First-principles data

* CsErCdTe3 (Cmcm): r²SCAN incompressibility 20 GPa